First-principles data

We ran r²SCAN on Ga2Ti4N3 (gallium titanium nitride) (#164) and found that its mass density is 5.78 g/cc, its energy above the lowest-energy combination of other phases is 52 meV per atom, its crystal binding energy relative to isolated atoms is 5.73 eV/atom and its DOS at the Fermi level is 0.46 per eV per atom. When CdHAsTeO6 (#4) is calculated with vdW-DF-cx, the mass density is 5.24 g/cc and the energy above the lowest-energy combination of other phases is 42 meV per atom. When Ti3AsS3 (#176) is calculated with r²SCAN, the bulk modulus B_0 is 71 GPa. We ran HSE on GeB2O4 (#148) and found that its theoretical direct band gap is 5.09 eV and its theoretical SOC-corrected band gap is 4.40 eV. We ran HSE on BaZn3(NH2)3F5 (#1) and found that its net magnetic moment μ is 0.0 μB per atom. We ran DFT-LDA on Sc2Hf2Zr3NbN8 (#65) and found that its bulk modulus B_0 is 285 GPa. When MgCd2O3 (magnesium cadmium oxide) (#36) is calculated with a fit to the RPA's screening (on r2SCAN's bands), the inverse screening length is 1.31 Å⁻¹. We ran r²SCAN on the (001) surface plane of Sm2O2(CO3) (samarium dioxycarbonate) (#15) and found that its surface energy per unit area is 1.1 J/m^2. When Cu3PS4 (copper thiophosphate) (#215) is calculated with r²SCAN, the formation enthalpy is -0.3 eV/atom. We ran band alignment (HSE06, as a correction to r2SCAN+rVV10) on the (110) surface of Zn2SiO4 (I-42d) (remark: about 1.3 eV more on a face of like energy) and found that its lower of the HSE06 electron and hole injection barriers from CdTe is -0.10 eV and its HSE06 conduction band offset relative to CdTe for the most stable surface is -0.10 eV. When W3TeS5 (#150) is calculated with r²SCAN, the high-frequency dielectric constant ε_∞ (r2SCAN) is 11.26. When Cu2MnN2 (R-3m) is calculated with r²SCAN, the formation enthalpy is 0.1 eV/atom. We ran r²SCAN on intermetallic MgPdHg2 (#139) and found that its net magnetic moment μ is 0.0 μB per atom. When CrNb2Mo2O14 (chromium niobium molybdenum oxide) (#8) is calculated with r2SCAN+rVV10, the volume per atom is 13 A^3/atom. When ZrNb2N4 (zirconium niobium nitride) (#194) is calculated with r²SCAN, the volume per atom is 11 A^3/atom. We ran r²SCAN on the point defect H_i in Ca6Mg21Si2 (calcium magnesium silicide) (#160) and found that its binding energy of a single interstitial H atom is 0.67 eV, its change in cell volume induced by one extra hydrogen atom is -7.6 Å^3 and its change in the cell's net magnetic moment due to a single hydrogen interstitial is 0.00 μ_B. When SrLaZnSbO6 (#2) is calculated with r²SCAN, the mass density is 6.60 g/cc, the energy above the lowest-energy combination of other phases is -4 meV per atom and the crystal binding energy relative to isolated atoms is 5.24 eV/atom. When GeTeSe (#9) is calculated with r2SCAN+rVV10, the mass density is 5.04 g/cc, the energy above the lowest-energy combination of other phases is 22 meV per atom and the crystal binding energy relative to isolated atoms is 3.24 eV/atom. Measurements on GeTeSe (α) find a density of 5.6 g/cm³. We ran r²SCAN on PbHf6O13 (P-1) and found that its modulus of rigidity (G) is 75 GPa and its modulus of elasticity is 195 GPa. We ran r²SCAN on the (1-10) surface plane of Mg3Zn8AlTe12 (magnesium zinc aluminum telluride) (#1) and found that its surface energy per unit area is 0.3 J/m^2. We ran r2SCAN+rVV10 on the (131) surface plane of LaMoB4 (lanthanum molybdenum boride) (#65) and found that its vacuum work function is 3.6 eV. When intermetallic Fe2Co (#139) is calculated with r²SCAN, the net magnetic moment μ is 2.5 μB per atom. When BaLa5AlSnO2 (P4/mmm) is calculated with GGA-PBEsol, the formation enthalpy is -1.4 eV/atom. When Be6PbGe5P12 (#5) is calculated with r²SCAN, the bulk modulus B_0 is 87 GPa.